We ran r²SCAN on HfNb6Mo2 (C2/m) (face: (3 1 0)) and found that its γ_(310) for the most stable termination is 2.19 J/m2 and its Φ_(310) (most stable termination) is 4.57 eV.